{"formula": "ilmenite-type MgSnO3", "xc": "rigid-ion Morse (force field)", "second-order elastic constant C44 [GPa]": 53.89, "Poisson's ratio (Hill)": 0.301, "speed of sound (longitudinal, polycrystalline) [km s⁻¹]": 6.606, "transverse elastic wave velocity in the polycrystal [km s⁻¹]": 3.525, "θD from elastic constants [K]": 520.1}
{"formula": "Ru7Ga3", "sg": "C2/m", "xc": "GGA-PBEsol", "frequency of the lowest Γ-point optical mode (negative values denote imaginary frequencies) [cm^-1]": -46.71}
{"formula": "Sr4CaO5", "sg": "I4/m", "xc": "r²SCAN", "formation enthalpy [eV atom⁻¹]": -3.04}
{"formula": "C6H14P4O4Te2", "sg": "P-1", "case": "+2.4% biaxial strain in the (001) plane", "xc": "PET-MAD-S 1.6+D3(BJ) (machine-learned potential)", "volume [A^3/atom]": 14.1}
{"formula": "OsReO6", "case": "nanosheet, biaxial in-plane strain ε = +1.6%", "xc": "GGA-PBEsol", "DOS near EF (about ±0.2 eV) [states/eV per atom]": 0.421, "spin polarization around the Fermi energy [%]": 10.60, "maximum spin magnetic moment on a single atom [Bohr magnetons]": 0.548, "mean in-plane stress (σxx + σyy)/2 (negative in compression) [N/m]": 5.297}
{"formula": "Hf2InN", "sg": "R-3m", "case": "uniaxial [11-20] strain of +1%", "xc": "r²SCAN", "remark": "doubtful", "mean Fermi speed [10⁵ m/s]": 4.762}
{"formula": "Fe3Co4Pt3", "sg": "P3m1", "xc": "MACE-MPA-0 (machine-learned potential)", "volume [A^3/atom]": 13.1}
{"formula": "C4H12Br4FeP", "sg": "F-43m", "case": "pressurized to 1 GPa", "xc": "r2SCAN+D3(BJ)", "computed Eg [eV]": 1.75}
{"formula": "MnFe2Si", "sg": "Fm-3m", "xc": "PBEsol+SOC", "maximum spin magnetic moment on a single atom [Bohr magnetons]": 2.428, "maximum on-site orbital magnetic moment (absolute value) [Bohr magnetons]": 0.014}
{"formula": "V3IrGaTe8", "sg": "R3m", "xc": "TM", "remark": "doubtful: it includes the strain energy of another functional's geometry", "formation enthalpy [eV atom⁻¹]": -0.34}
{"formula": "2H-WTe2", "case": "pressurized to 3 GPa", "xc": "rev-vdW-DF2", "median optical transition energy [eV]": 3.280}
{"formula": "VTi5Al2", "sg": "R-3m", "xc": "GGA-PBEsol", "formation enthalpy [eV atom⁻¹]": -0.16}
{"formula": "Y3Pd4As4", "sg": "Immm", "case": "using the Y3Co4As4 cell parameters", "xc": "HSE", "DOS near EF (about ±0.4 eV) [states/eV per atom]": 0.267}
{"formula": "La2Pt4InSn3", "sg": "P-4m2", "xc": "AM05", "remark": "doubtful", "DOS near EF (about ±0.2 eV) [states/eV per atom]": 0.544}
{"formula": "antiperovskite Ti3AlC", "xc": "HSE", "DOS near EF (about ±0.2 eV) [states/eV per atom]": 0.385}
{"formula": "CsTiSe2", "sg": "C2/c", "case": "biaxially strained by -2% in the (100) plane", "xc": "HSE", "largest Cs–ligand distance in the first coordination shell [Å]": 3.963, "ε⊥ (normal to the (100) plane) [%]": 1.791}
{"formula": "Nb5C4N", "sg": "R-3m", "case": "pressurized to 5 GPa", "xc": "r²SCAN", "DOS near EF (about ±0.2 eV) [states/eV per atom]": 0.364}
{"formula": "Ru2AgCu3", "sg": "Amm2", "case": "uniaxial [001] strain of -1.5%", "xc": "r²SCAN", "computed Eg [eV]": 0.00}
{"formula": "NbAu2", "sg": "P6/mmm", "case": "biaxially strained by -3% in the (11-20) plane", "xc": "r²SCAN", "DOS near EF (about ±0.2 eV) [states/eV per atom]": 0.287, "E_strained − E_unstrained [meV/atom]": 40.33, "average of the two in-plane principal stresses (tension taken as positive) [GPa]": -13.43}
{"formula": "Zn2PAs3", "sg": "Cmc2_1", "xc": "vdW-DF3-opt2", "remark": "doubtful: it includes the strain energy of another functional's geometry", "formation enthalpy [eV atom⁻¹]": -0.03}
{"formula": "CaPb3Ge2O8", "sg": "C2", "case": "-1% uniaxial strain along [010]", "xc": "r²SCAN", "remark": "doubtful", "hole effective mass (harmonic mean over directions) [m_0]": 1.927}
{"formula": "InSeBr", "sg": "P3m1", "xc": "LDA (VWN)", "remark": "doubtful: it includes the strain energy of another functional's geometry", "E − E(P63mc) [meV/atom]": -0.84}
{"formula": "CIn4Cl6O", "sg": "R3m", "case": "pressurized to 1 GPa", "xc": "rMS-RPBEl", "remark": "doubtful", "CBM effective mass [m_0]": 0.55}
{"formula": "TiZr3S4Se4", "sg": "P3m1", "case": "uniaxial [1-100] strain of -0.5%", "xc": "HSE06+D3", "mean lateral strain ε_lat [%]": 0.099}
{"formula": "BaLiPt", "sg": "P4/nmm", "xc": "r²SCAN", "formation enthalpy [eV atom⁻¹]": -0.64}
{"formula": "FePd4Ni4", "sg": "C2/m", "xc": "GGA-PBEsol", "DOS near EF (about ±0.2 eV) [states/eV per atom]": 1.140, "spin polarization around the Fermi energy [%]": -71.38, "Voigt–Reuss–Hill shear modulus [GPa]": 83.77, "VRH-averaged elastic modulus E [GPa]": 221.7, "maximum spin magnetic moment on a single atom [Bohr magnetons]": 3.119, "Poisson's ratio (Hill)": 0.323}
{"formula": "PtRh3Al4", "sg": "Im-3m", "case": "using the PtNi3Al4 cell parameters", "xc": "PBEsol+SOC", "DOS near EF (about ±0.2 eV) [states/eV per atom]": 0.503}
{"formula": "Cs3Rb2CuSbP", "sg": "R3m", "xc": "HLE17", "CBM effective mass [m_0]": 0.26}
{"formula": "TiNb5Ge3", "sg": "R3", "xc": "HSE", "remark": "doubtful: it includes the strain energy of another functional's geometry", "formation enthalpy [eV atom⁻¹]": -0.08}
{"formula": "Bi2GaSbTe6", "sg": "Pm", "case": "Pm ordered phase, 50% dissimilar pairs", "xc": "PET-OMat-S (machine-learned potential)", "remark": "doubtful: it includes the strain energy of another functional's geometry", "total energy with respect to the Pm configuration with 30% unlike-atom pairs [meV/atom]": -0.974}
{"formula": "Au8Ag3", "sg": "C2/m", "xc": "PET-OMat-S (machine-learned potential)", "volume [A^3/atom]": 17.9}
{"formula": "Ba2PBr", "sg": "R-3m", "xc": "rSCAN", "CBM effective mass [m_0]": 0.48}